First-principles data

PBE+D3 run on BiGaO3 in R-3c, No. 167 finished: formation energy = -1.51 eV/atom
DFT (PBE) run on SnSi4C5 in R3m, No. 160 finished: formation energy = 0.05 eV/atom
DFT (PBE) run on KCrP2S7 in C2, No. 5 finished: formation energy = -0.57 eV/atom
DFT (PBEsol) run on InBSb2 in P3m1, No. 156 finished: formation energy = 0.45 eV/atom